{"compound": "Zr₂InAs", "space_group": "R3m, #160", "method": "DFT (r2SCAN)", "atomic volume [Å^3/atom]": 23}